Simulation summary

amorphous phase of In-Ga-Zn-O with 2:2:1 cation stoichiometry, O atom (bonded to 3 Ga; 3.52 Å from the defect) at interstitial H (charge -1; as H on metal; nearest metals In at 2.0 Å, Ga at 2.1 Å, In at 2.2 Å, Ga at 2.6 Å and Ga at 3.0 Å) / HSE06 on r²SCAN geometries (remark: such values missed their lab check; a learned potential made the glass; usually not the lowest form at this charge) / ¹⁷O quadrupolar coupling constant C_Q: 5.46 MHz
the aqueous reaction H3PO4 + GaCl2(PH2)(H2O) → P(O)(OH)2(OGaCl2(H2O)) + PH3, undissociated molecules at 1 mol/L in pure water, no explicit solvent / r²SCAN-D4/SMD//B3LYP-D4 (remark: checked against only a few measurements) / free-energy change ΔG from reactants to products at 25 °C: -41.4 kJ mol⁻¹